IrRh in R-3m was studied in r²SCAN, where its bulk resistivity × MFP, basal plane equals 3.575 10⁻¹⁶ Ω m² and its ρ × λ parallel to the c axis equals 3.848 10⁻¹⁶ Ω m².

ScAgS2 in P-421m was studied in LDA, where its hole effective mass (harmonic mean over directions) equals 0.492 mₑ, its G_VRH equals 40.78 GPa, its aggregate Young's modulus Y (VRH) equals 106.0 GPa, its c11 equals 136.3 GPa and its c12 equals 60.84 GPa.

Ta2WMo in Fm-3m was studied in PET-OMat-S (machine-learned potential), where its mean atomic volume equals 17.0 Å^3/atom.

Within HSE, Mg4ZnS3Se2 in R3m (+0.5% biaxial strain in the (0001) plane) is found to have a theoretical E_gap of 3.25 eV.

Within HSE12s+SOC, Zn2Sn2SeTe3 in R3m is found to have a theoretical E_gap of 0.00 eV.

Within PBEsol+D3(BJ), Sr2IrH5 in I4mm is found to have a c13 of 28.60 GPa, a c33 of 100.7 GPa, a c44 of 29.71 GPa, a Voigt-Reuss-Hill Poisson ratio ν_VRH of 0.242, a polycrystalline longitudinal elastic wave velocity v_l of 3.932 km s⁻¹ and a polycrystalline shear wave velocity of 2.295 km s⁻¹.

Within PET-OMat-S (machine-learned potential), In2Ga2AlP5 in Imm2 is found to have a ΔH_f of -0.38 eV atom⁻¹.

Within SevenNet-l3i5+D3(BJ) (machine-learned potential), Mg2LaTaO6 in R-3 is found to have a G_VRH of 70.38 GPa, an aggregate Young's modulus Y (VRH) of 181.9 GPa, a c11 of 252.0 GPa, a c12 of 106.6 GPa, a c13 of 89.75 GPa and a c33 of 239.6 GPa.

NaInSe2 in P-3m1 (-2% biaxial strain in the (0001) plane) was studied in r²SCAN, where its lowest zone-center optical phonon frequency (negative if imaginary) equals 106.8 1/cm, its average ε_∞ equals 6.495 and its long-wavelength refractive index n_∞ averaged over polarisation directions equals 2.549.

Within PBEsol+DMFT, BaRu2S4O2 in C2 is found to have a largest persistent d-electron local moment in the paramagnet of 0.107 μB and a largest instantaneous d-electron local moment of 1.590 μB.

Within GGA-PBEsol, CoAl7 in P2/m is found to have a bulk resistivity at room temperature of 14.2 micro-ohm cm.

Within PET-OMAD-S (machine-learned potential), VIr2Rh in P4/mmm (-2% biaxial strain in the (110) plane) is found to have a strain energy E_s of 23.16 meV atom⁻¹ and a ⟨σ_∥⟩ (tension positive) of -14.48 GPa.

Within r²SCAN, Cd2HgSe3 in Cm is found to have a mean atomic volume of 29.1 Å^3/atom.

Within HSEsol, α-nickel(II) sulfide (remark: doubtful) is found to have an avg. Fermi velocity v_F of 4.291 10⁵ m/s.

Within GGA-PBEsol, Mg2STe in I-42d (remark: without LO-TO splitting) is found to have a highest optical phonon frequency at Γ of 332 1/cm.

Within r²SCAN, ZrCdGa2 in P4/mmm is found to have a mean atomic volume of 18.2 Å^3/atom.

Within PET-OMAD-S (machine-learned potential), Zr2MgIn in Pmmm is found to have a G_VRH of 35.03 GPa, an aggregate Young's modulus Y (VRH) of 92.22 GPa, a Voigt-Reuss-Hill Poisson ratio ν_VRH of 0.316, a polycrystalline longitudinal elastic wave velocity v_l of 4.540 km s⁻¹, a polycrystalline shear wave velocity of 2.354 km s⁻¹ and a θ_D^el of 283.8 K.

Within rVV10, CS2 in R-3c (at 4 GPa) is found to have a mean atomic volume of 20.0 Å^3/atom.

Within LDA, BaAg4As2 in R-3m is found to have a mean atomic volume of 20.5 Å^3/atom.

Within PBEsol+SOC, V3Co in Pm-3n is found to have a N(E) within ~0.2 eV of E_F of 0.811 states/eV per atom.

Within LDA, WNi2Au in P4/mmm is found to have a mean atomic volume of 13.0 Å^3/atom.

Na2AgAs in Cmcm was studied in rev-vdW-DF2, where its theoretical minimum direct energy gap equals 0.671 eV.

Cd2Zn5Se7 in R3m was studied in PET-MAD-S 1.6 (machine-learned potential), where its mean atomic volume equals 24.4 Å^3/atom.

LiZrRhPb in F-43m was studied in r²SCAN, where its lattice thermal conductivity at 300 K, averaged over x, y and z equals 7.892 W/(m K) and its average lattice thermal conductivity of the isotopically pure crystal at 300 K equals 8.063 W/(m K).